Simulation summary

Crystal, Space group, Case, Theory, Remark, Result
a regular As-As bond near the interface of Al2O3 on As-terminated In0.5Ga0.5As(001), -, "1.2 Å into the In0.5Ga0.5As from interface 2, the lower As-terminated (001) face of In0.5Ga0.5As against Al2O3, total charge 0, reaction: As-As + H2 → As-H + H-As", RPBE, "one path at one site in one model; a higher saddle may be missing; more than one step, with one saddle converged; not checked against measurements", "Ea,fwd 1.20 eV; reverse barrier 0.99 eV"
"aqueous cleavage of the Si-O bond of Si(OH)-O at a corner of the cube Si8O12, whose other corners bear H (a cluster model of SiO2) by F⁻", -, "associative attack at 1 molar etchant, with 3 more water molecules included explicitly", PBE0-D3(BJ)/SMD//B3LYP-D4, this method missed its lab check, ΔGRC relative to isolated reactants (T = 25 °C) 12.2 kJ/mol; Gibbs free energy of the first transition state (Si-F bond formation) relative to the separated reactants at 25 °C 119.0 kJ/mol; Gibbs energy of the addition intermediate at 25 °C measured from the isolated reactants 15.4 kJ/mol; ΔG(isolated reactants → transition state 2) for cleavage of the Si–O bond at 25 °C 66.4 kJ/mol; Gibbs energy ΔG of the post-reactive complex relative to the reactants at infinite separation (25 °C) 22.2 kJ/mol
unfunctionalized TiN(100), -, "ordered monolayer of the thiol C11H24S (R-SH → RS* + ½ H2, R = undecyl), areal density 3.2 nm⁻², 2-molecule supercell", optB88-vdW on rev-vdW-DF2 geometries, this kind of calculation missed its lab check; such changes were mostly too negative; noisy by about 0.05 eV, change in work function after coating (Δφ) 0.76 eV
reaction SiHF2Cl(g) → SiHF2(g) + Cl(g), -, -, ωB97M-V//ωB97X-D3(BJ), not checked against measurements, BDE at 0 K 5.07 eV
gas-phase DEA reaction GeF3I + e⁻ → GeF3 + I⁻, -, -, CCSD(T)//ωB97X-D3(BJ), not checked against measurements, 0 K thermochemical limit for the reaction -0.16 eV
gaseous Ga(EtCp)⁺, -, "doublet, cation of: (ethylcyclopentadienyl)gallium", ωB97X-D3(BJ), -, distance from the Ga centre to the nearest ligand C atom 2.691 Å; center-to-ligand d_max(Ga–C) 2.730 Å
gas-phase protolysis Ir(C2H4)2Cp + N2H4 → Ir(NH2NH)(C2H4)2 + CpH, -, -, transition-state theory with Eckart tunneling on ωB97M-V//ωB97X-D3(BJ), this method missed its lab check on rates, decadic logarithm of the fraction of reactive collisions in the infinite-pressure limit at 100 °C -27.3; decadic logarithm of the fraction of reactive collisions in the infinite-pressure limit at 200 °C -22.8; decadic logarithm of the fraction of reactive collisions in the infinite-pressure limit at 300 °C -19.8; decadic logarithm of the fraction of reactive collisions in the infinite-pressure limit at 400 °C -17.7
amorphous InGaZnO4 (cooled at 270 K/ps), -, "H atom (neighbours Zn at 1.74 Å (which has 3 O), In at 1.91 Å (5 O); nearest O at 2.85 and 2.86 Å) at an O vacancy holding one H (charge 0; as H on metal; the missing O was bonded to 2 In and 2 Zn; nearest metals Zn at 1.9 Å, In at 2.0 Å, In at 2.5 Å, Zn at 2.8 Å and In at 3.5 Å)", DFT (r2SCAN), a learned potential made the glass; this form is never the stable one in HSE06, s contribution to the local spin moment in the PAW sphere 0.007 electrons
clean Ru(0001), -, "reaction Hf(NMe2)4 → C8H23HfN4* + H* (by C-H scission; Hf(NMe2)4 = tetrakis(dimethylamido)hafnium) at a full inhibitor layer of thiophene (bound by thiophene → C4H4S*; 2.5 per nm²), less one molecule per cell,, 10 Pa gas pressure, 1.57 nm² cell", transition-state theory on optB88-vdW//r2SCAN+rVV10, not checked against measurements; assumes that the H is carried off; with estimated vibrations, "common logarithm of the net per-site reaction rate in s⁻¹ at 150 °C, competition from other reactions ignored 4.0; common logarithm of the net per-site reaction rate in s⁻¹ at 250 °C, competition from other reactions ignored 2.4; common logarithm of the net per-site reaction rate in s⁻¹ at 350 °C, competition from other reactions ignored 1.0"
hafnium(IV) oxide, Pca21, "point defect Ta_Hf, spin magnetic moments of 1 and 0 μB in charge states -4 and -5, respectively", hybrid DFT (HSE06), "an unsure charge correction; such barriers missed their lab check, and real ones can be far lower", "electron capture barrier Eb (classical, CCD, initial charge state q = -4) 0.05 eV; Marcus electron-capture barrier, q = -4 0.05 eV"
"aqueous Hf(OH)3-OHf(OH)3 + OH⁻ reaction (Hf–O cleavage, HfO2 cluster model)", -, "1 further explicit water, etchant at 1 mol/L, hydrolysis", ωB97M-V/C-PCM//B3LYP-D4, "this method missed its lab check; the change with temperature is unreliable; the metal has fewer neighbors than in many solids, so may react far more easily than its film; the metal may hold too few waters; with so few waters the separated reactants lie too high, so the etchant seems too reactive; ωB97M-V's barriers on metals are below measured ones; forms with a further bridge, which can be much lower, were left out", log10(k_Eyring/s⁻¹) per bond at 80 °C with 1 mol/L etchant 1.3
amorphous SiO2 with 4.1 OH per nm², -, "reaction O-H* + HfCl4 → O-HfCl3* + HCl at a full inhibitor layer of acetic acid (bound by AcOH + OH* → C2H3O2* + H2O; 3.4 per nm²), 1.45 nm² cell", r2SCAN+rVV10, one patch of a glass that a learned potential made; the slab has a lower form, H–Cl distance of the forming or breaking bond in the activated complex 1.38 Å; Hf–O distance of the forming or breaking bond in the activated complex 2.15 Å; O–H distance of the forming or breaking bond in the activated complex 1.53 Å; Hf–Cl distance of the forming or breaking bond in the activated complex 2.72 Å
"(Al, Ti)-codoped Pbcn HfO2 with 6.25% Al and 3.12% Ti on the cation sublattice and 1.56% compensating vacancies on the O sublattice", -, "zero pressure, one Hf29Al2TiO63 SQS", r2SCAN+rVV10, -, volume per cation site 35.55 Å³
splitting of surface-bound SiH into adsorbed hydrogen and silicon atoms on Mo(110), -, -, harmonic transition-state theory on r2SCAN+rVV10//rev-vdW-DF2, the same calculation in rev-vdW-DF2 missed its lab check on barriers, "base-10 logarithm of the forward reaction rate constant in s⁻¹ at 200 °C 9.3; base-10 logarithm of the forward reaction rate constant in s⁻¹ at 300 °C 9.9; base-10 logarithm of the forward reaction rate constant in s⁻¹ at 400 °C 10.4; log10 of the reverse rate constant in s⁻¹ at 300 °C, per site at unit coverages 6.7"
amorphous In-Ga-Zn-O (In:Ga:Zn = 5:1:3), -, "O atom (bonded to 2 In and 2 Zn; 3.29 Å from the defect) at an O vacancy (charge +2; the missing O was bonded to 3 In and 1 Ga; nearest metals In at 2.3 Å, In at 2.3 Å, Ga at 2.5 Å, In at 2.6 Å and In at 3.4 Å)", HSE06 on r2SCAN geometries, such values missed their lab check; a learned potential made the glass, nuclear quadrupole coupling constant C_Q of ¹⁷O -3.23 MHz
single gas-phase pair of neutral Hf and W atoms, -, "lowest electronic state located, positive if the negative end points away from W", scalar-relativistic r2SCAN, -, dipole moment with the atoms 1.5 Å apart -0.77 D; dipole moment with the atoms 1.6 Å apart -1.57 D; dipole moment with the atoms 1.8 Å apart -1.60 D; dipole moment with the atoms 2 Å apart -1.08 D; dipole moment with the atoms 2.2 Å apart -0.82 D
reactant complex (RC) of HN(CH3)2(g) + cyclo[OSiH2OSiH2OSiH2OSiH2](g) → CH3N(CH3)SiH2OSiH2OSiH2OSiH2OH(g), -, singlet; second reactant: a molecular model of a siloxane ring of four Si; surface modeled: silica, r2SCAN-D4//ωB97X-D3(BJ), not checked against measurements, 298 K enthalpy referenced to the isolated reactants -31.3 kJ/mol
(OH + H)/Si(100)-(2×1) with one pair on every dimer and all pairs oriented alike along the row, -, "band of the bend of OH bonded to Hf and Si (one mode per cell) at the reacting site after the step O-H* + HfCl4 → O-HfCl3* + HCl, in-plane cell area of 1.2 nm²", rev-vdW-DF2, the product may have lower forms, harmonic vibrational frequency 1030 cm-1
amorphous Si3N4 with 4.3 NH2 and 4.3 NH per nm², -, "reaction C6H4N3* + H* → benzotriazole at a full inhibitor layer of benzotriazole (bound by benzotriazole + NH2* → C6H4N3* + NH3; 3.4 per nm²), 1.16 nm² cell", HSE06-D3(BJ)//r2SCAN+rVV10, r2SCAN+rVV10 missed its lab check on layers' densities and losses; its edge-sharing tetrahedra may be unusually reactive; one patch of a glass that a learned potential made; the slab has a lower form, "ΔE_rxn (adsorbed products) 3.39 eV; reaction energy after desorption of the gaseous product 3.89 eV; byproduct desorption energy, E_des 0.51 eV"
Cl atom elimination from CoCl(CO)3 upon gas-phase electron capture to leave the Co(CO)3⁻ anion, -, -, PBE0-D3(BJ)//ωB97X-D3(BJ), not checked against measurements; the double hybrid and the other functionals disagree; a ground state's spin is unsure, 0 K thermochemical limit for the reaction 1.94 eV
clean W(110), -, "MoO2Cl2 adsorbed on a full inhibitor layer of acetylacetone (enol) (bound by Hacac → C5H7O2* + ½ H2; 2.7 per nm²), A = 1.48 nm² per cell", transition-state theory on rev-vdW-DF2//r2SCAN+rVV10, not checked against measurements; it binds more strongly between the inhibitors; with estimated vibrations, decadic logarithm of the molecular desorption rate constant in s⁻¹ at 250 °C 12.8
"bare Cu(111) versus methylated amorphous SiO2 (a model of SiOCH), with 2.8 Si-CH3 and 1.4 OH per nm²", -, "initial uptake of bis(ethylcyclopentadienyl)ruthenium after the inhibitor 1-octanethiol (100 Pa; a layer with a one-molecule gap in each cell wherever it stays), precursor at 10 Pa", transition-state theory on r2SCAN+rVV10 (no better than guessing on published processes), "this method missed its lab check on sticking probabilities; first steps on ideal surfaces, not a film's selectivity; one patch of a glass that a learned potential made; the limits are for a further step that takes 1 s or no time; the slab may have a lower form; this approach missed its lab check on selectivity; uptake on Cu(111) is rough; uptake on SiOCH may be too high", minimum log10 ratio of the uptake rate on Cu(111) to that on SiOCH at 150 °C -22.7; minimum log10 ratio of the uptake rate on Cu(111) to that on SiOCH at 250 °C -15.8; upper limit of log10(R_Cu(111)/R_SiOCH) for uptake at 150 °C -7.3; upper limit of log10(R_Cu(111)/R_SiOCH) for uptake at 250 °C -6.6
gas-phase DEA reaction RuBr(CO)3 + e⁻ → Ru(CO)3 + Br⁻, -, -, ωB97M-V//ωB97X-D3(BJ), not checked against measurements, 0 K thermochemical limit for the reaction -0.12 eV
diamond-cubic germanium, -, "S_Ge-H_i associate, at the measured lattice, charge +1, atom: Ge with 1 S at 2.39 Å and 3 Ge at 2.43 to 2.47 Å, 2.4 Å from the defect", HSE06 ΔSCF on r2SCAN geometries, such values missed their lab check; one k-point can split like atoms by about 0.3 eV, ΔEB(Ge 2p) relative to the perfect crystal 0.81 eV